DFT results

| compound | space group | functional | formation energy [eV per atom] |
|---|---|---|---|
| Ba4In4AsP3 | Pm | PET-OMAD-S (machine-learned potential) | -0.79 |